RuCu8 (I4/mmm, no. 139), at 12 GPa by DFT-r2SCAN -> lowest optical phonon at the zone centre (negative if imaginary) 156.4 cm⁻¹
stannite-type Cu2ZnGeS4 by DFT-HSE06 -> lowest optical phonon at the zone centre (negative if imaginary) 81.97 cm⁻¹
Fe6AlGaSi4 (I4/mmm, no. 139), +1.5% uniaxial strain along [001] by PET-MAD-S 1.6 (machine-learned potential) -> lowest optical phonon at the zone centre (negative if imaginary) 161.8 cm⁻¹
LiYAuIn (F-43m), on the lattice of LiYAuAl by DFT-PBEsol -> lowest optical phonon at the zone centre (negative if imaginary) 134.6 cm⁻¹, birefringence (extraordinary less ordinary index) 0.000
ZnLaScCd (I-4m2, no. 119), on the lattice of MgLaScCd by PET-OMat-S (machine-learned potential) -> lowest optical phonon at the zone centre (negative if imaginary) 66.95 cm⁻¹
SrHfCuAs2 (I-4m2) by PET-OMat-S (machine-learned potential) -> lowest optical phonon at the zone centre (negative if imaginary) 72.04 cm⁻¹
InZn4Al2 (C2/m, no. 12) by DFT-r2SCAN -> lowest optical phonon at the zone centre (negative if imaginary) 41.58 cm⁻¹
MoPt2 (I4/mmm, no. 139) by DFT-HSE06 -> lowest optical phonon at the zone centre (negative if imaginary) 48.31 cm⁻¹
Lu2BiAsO8 (C2, no. 5), +1.2% biaxial strain in the (001) plane by DFT-PBEsol (remark: doubtful: the cells may differ in a second way, such as a distortion that only some of them made, so their differences needn't come from the stated change) -> lowest optical phonon at the zone centre (negative if imaginary) 70.04 cm⁻¹, mean electronic relative permittivity 5.332
Ga3Al2BP6 (P3m1, no. 156), on the lattice of Ga3Al2BAs6 by PET-OMat-S (machine-learned potential) -> lowest optical phonon at the zone centre (negative if imaginary) 55.85 cm⁻¹
TiRhGe (P63/mmc, no. 194) by DFT-HSE06 -> lowest optical phonon at the zone centre (negative if imaginary) 105.9 cm⁻¹
ZnGeO3 ilmenite, +3% biaxial strain in the (11-20) plane, other dimensions held by DFT-r2SCAN -> lowest optical phonon at the zone centre (negative if imaginary) 103.7 cm⁻¹, mean electronic relative permittivity 4.124, long-wavelength refractive index (mean over directions) 2.031
CTe2 (Pa-3), at 1.5 GPa by rVV10 -> lowest optical phonon at the zone centre (negative if imaginary) 22.70 cm⁻¹
Ba2HgO2Cl2 (C2/m) by DFT-r2SCAN -> lowest optical phonon at the zone centre (negative if imaginary) 71.40 cm⁻¹, mean electronic relative permittivity 3.373, long-wavelength refractive index (mean over directions) 1.837
ZnCd3Te4 (R3m) by DFT (LDA) -> lowest optical phonon at the zone centre (negative if imaginary) 24.32 cm⁻¹
NbCoNiAl (F-43m, no. 216), at 1.5 GPa by DFT-r2SCAN -> lowest optical phonon at the zone centre (negative if imaginary) 180.7 cm⁻¹
NaCaAt3 (P63/mmc, no. 194) by DFT-PBEsol -> lowest optical phonon at the zone centre (negative if imaginary) -77.96 cm⁻¹, mean electronic relative permittivity 4.221, long-wavelength refractive index (mean over directions) 2.054, birefringence (extraordinary less ordinary index) -0.043
Ir2PtZn4 (Cmmm) by DFT-PBEsol -> lowest optical phonon at the zone centre (negative if imaginary) 66.81 cm⁻¹, electron-phonon coupling constant λ 0.297, electrons' mean free path at 300 K 11.47 nm
Pd8B3C (P422, no. 89), on the lattice of Co8B3C by SevenNet-l3i5 (machine-learned potential) -> lowest optical phonon at the zone centre (negative if imaginary) -249.7 cm⁻¹
Cs2TiF4Cl2 (C2/m, no. 12) by DFT-PBEsol -> lowest optical phonon at the zone centre (negative if imaginary) 44.45 cm⁻¹
HfZr2Pt3Ga3 (Amm2, no. 38) by DFT-PBEsol -> lowest optical phonon at the zone centre (negative if imaginary) 92.92 cm⁻¹
Hf2TaC2 (R-3m, no. 166) by DFT-PBEsol -> lowest optical phonon at the zone centre (negative if imaginary) 90.53 cm⁻¹
SnZr3STe7 (P3m1) by rVV10 -> lowest optical phonon at the zone centre (negative if imaginary) 13.05 cm⁻¹
VGa (Cmcm, no. 63) by CHGNet 0.3.0 (machine-learned potential) -> lowest optical phonon at the zone centre (negative if imaginary) 49.06 cm⁻¹